Simulation summary

DD-PBE0 on HSE06 geometries run on magnesium oxide, chromium dopant on a magnesium site (CrMg), charge +2, spin 1, about C2h symmetry, nucleus: Mg with 6 O at 2.06 to 2.14 Å, 3.01 Å from the atom with the most spin, mean of 8 alike (remark: the isotropic part lacks core polarization) finished: ²⁵Mg Fermi contact term a_iso = -0.71 MHz, anisotropic ²⁵Mg hyperfine coupling constant b (A∥ = a + 2b) = -0.20 MHz